Simulation summary

According to a mean-field microkinetic model on optB88-vdW//rev-vdW-DF2 (worse than guessing on published processes), thermal ALD of TiSi$_2$ on Si/Ti-terminated C54-TiSi$_2$(131) (axes a < b < c) from Ti(CH$_3$)Cl$_3$, then Si$_3$H$_8$ (doses: 10 Pa for 2 s then 100 Pa for 10 s, with 5 s purges) (remark: this model missed its lab check; growth from the precursor alone may be false; the model has no sink for the precursor's carbon, so any that stays limits growth; saturation is unsure, as dense layers rebuild the surface; no growth of TiSi2, with solid C favoured; that may be false, as this functional puts deposition too far uphill) has a net Si gain per ALD cycle at a substrate temperature of 200 °C of 0.00 atoms/nm², a net Ti gain per ALD cycle at a substrate temperature of 200 °C of 0.00 atoms/nm², a net Si gain per ALD cycle at a substrate temperature of 300 °C of 0.00 atoms/nm², a net Ti gain per ALD cycle at a substrate temperature of 300 °C of 0.00 atoms/nm², a net Si gain per ALD cycle at a substrate temperature of 400 °C of 0.00 atoms/nm² and a net Ti gain per ALD cycle at a substrate temperature of 400 °C of 0.00 atoms/nm².